an O vacancy near the interface of amorphous SiO2 on amorphous InGaZnO4 (model 2) (0.5 Å into the amorphous InGaZnO4 from interface 2) was studied in HSE06 (remark: one site in one model; a metastable level; the defect moves or rebonds away from this site; this method missed its lab check), where its thermodynamic charge-state transition energy (+1/0) measured from the valence band top of amorphous InGaZnO4 equals 1.26 eV.
chlorine interstitial near the heterointerface of an amorphous Al2O3 film on amorphous InGaZnO4 (host: amorphous InGaZnO4, depth from interface 1: 0.9 Å, coordination at charge +1: 1 Ga + 1 Zn, at charge -1: 1 Ga + 1 Zn) was studied in TASK (remark: one site in one model; the glass itself may hold the carrier; includes a wider rearrangement of the stack; involves a charge at which the stack's own anions bond to each other; the defect moves or rebonds away from this site; not converged with the cell's size; the same calculation in HSE06 missed its lab check), where its thermodynamic charge-state transition energy (+1/-1) measured from the valence band top of amorphous InGaZnO4 equals 0.06 eV.
Within HISS, oxygen interstitial near the heterointerface of an amorphous HfO2 film on amorphous InGaZnO4 (3.8 Å into amorphous HfO2 from interface 1, bonded to 3 Hf at charge +2 and to 1 Ga + 2 Hf + 1 In at charge -2) (remark: one site in one model; a metastable level in HSE06; the defect moves or rebonds away from this site; the same calculation in HSE06 missed its lab check) is found to have a thermodynamic charge-state transition energy (+1/0) measured from the valence band top of amorphous InGaZnO4 of 1.83 eV.